vdW-DF-C09 gives a neutral vacancy on the Pb sublattice (V_Pb) in PbGe (No. 216) (periodic cell with 32 atoms) an average DOS within approximately ±0.4 eV of the Fermi level of 0.321 states/eV per atom.